Crystal, Space group, System, experiment, Functional, Calculated bandgap [eV]
CaAlSiH, "P3m1, trigonal", -, -, HSE06 hybrid DFT, 0.74
TaNi2, I4/mmm, -, -, WC, 0.00
CdCl2-type CdBr₂, -, under 2 GPa, CdBr2 (R-3m) at ambient pressure: band gap = 4.5 eV, PBE+D3(BJ), 2.68
galena (PbS), Fm-3m, -, band gap = 0.42 eV (300 K), LAK, 1.23